DFT results

We ran PBEsol on the (0001) facet of alpha-Bi (7.8-Å-thick slab) and found that its average distance from each atom to its closest neighbor is 3.066 Å, its z<sub>max</sub> − z<sub>min</sub> of the slab's atomic positions is 5.560 Å and its shortest interatomic distance d<sub>min</sub> is 3.066 Å.
We ran PBEsol on the (001) surface of Na2S (Pnma) (16.6 Å film) and found that its average distance from each atom to its closest neighbor is 2.729 Å, its z<sub>max</sub> − z<sub>min</sub> of the slab's atomic positions is 14.99 Å and its shortest interatomic distance d<sub>min</sub> is 2.645 Å.
When the (110) facet of monoclinic Mo<sub>6</sub>C<sub>5</sub> (C2/m, No. 12) (4.4-Å-thick slab) is calculated with PBE, the average distance from each atom to its closest neighbor is 2.028 Å, the z<sub>max</sub> − z<sub>min</sub> of the slab's atomic positions is 3.176 Å and the shortest interatomic distance d<sub>min</sub> is 1.971 Å.
When the (11-20) facet of rhombohedral CuAl<sub>7</sub> (R-3m, No. 166) (5.7-Å-thick slab) is calculated with PBE, the average distance from each atom to its closest neighbor is 2.674 Å, the z<sub>max</sub> − z<sub>min</sub> of the slab's atomic positions is 4.297 Å and the shortest interatomic distance d<sub>min</sub> is 2.474 Å.
When the (010) facet of monoclinic IrPtSi<sub>2</sub> (P2<sub>1</sub>/m, No. 11) (5.3-Å-thick slab) is calculated with PBEsol, the average distance from each atom to its closest neighbor is 2.352 Å, the z<sub>max</sub> − z<sub>min</sub> of the slab's atomic positions is 3.423 Å and the shortest interatomic distance d<sub>min</sub> is 2.316 Å.
When the (010) facet of monoclinic GaBAl<sub>2</sub>As<sub>2</sub>Sb<sub>2</sub> (Cm, No. 8) (6.0-Å-thick slab) is calculated with PBEsol, the average distance from each atom to its closest neighbor is 2.317 Å, the z<sub>max</sub> − z<sub>min</sub> of the slab's atomic positions is 4.914 Å and the shortest interatomic distance d<sub>min</sub> is 2.026 Å.
When Nb2WCN2(010) surface (Amm2, No. 38) (slab thickness = 8.8 Å) is calculated with PBEsol, the average distance from each atom to its closest neighbor is 2.131 Å, the z<sub>max</sub> − z<sub>min</sub> of the slab's atomic positions is 7.233 Å and the shortest interatomic distance d<sub>min</sub> is 2.005 Å.
We ran PBEsol on the (100) facet of tetragonal NaLiAsPN<sub>4</sub> (I-4, No. 82) (12.4-Å-thick slab) and found that its average distance from each atom to its closest neighbor is 1.794 Å, its z<sub>max</sub> − z<sub>min</sub> of the slab's atomic positions is 13.19 Å and its shortest interatomic distance d<sub>min</sub> is 1.552 Å.
We ran PBEsol on the (100) surface of NiSi (Pmmn) (7.4 Å film) and found that its average distance from each atom to its closest neighbor is 2.297 Å, its z<sub>max</sub> − z<sub>min</sub> of the slab's atomic positions is 5.852 Å and its shortest interatomic distance d<sub>min</sub> is 2.254 Å.
We ran PBE on the (100) surface of SnSiO4 (Pmn21) (7.5 Å film) and found that its average distance from each atom to its closest neighbor is 1.837 Å, its z<sub>max</sub> − z<sub>min</sub> of the slab's atomic positions is 6.757 Å and its shortest interatomic distance d<sub>min</sub> is 1.638 Å.
When the (0001) facet of hexagonal Na<sub>3</sub>P (P6<sub>3</sub>/mmc, No. 194) (4.4-Å-thick slab) is calculated with PBEsol, the average distance from each atom to its closest neighbor is 2.875 Å, the z<sub>max</sub> − z<sub>min</sub> of the slab's atomic positions is 2.905 Å and the shortest interatomic distance d<sub>min</sub> is 2.844 Å.
We ran PBE on the (110) facet of L10 NiPt (P4/mmm, No. 123) (7.7-Å-thick slab) and found that its average distance from each atom to its closest neighbor is 2.593 Å, its z<sub>max</sub> − z<sub>min</sub> of the slab's atomic positions is 5.699 Å and its shortest interatomic distance d<sub>min</sub> is 2.579 Å.